{"formula": "orthorhombic BaTiO3", "xc": "LDA", "energy per atom referenced to the P4mm structure [meV atom⁻¹]": -0.39}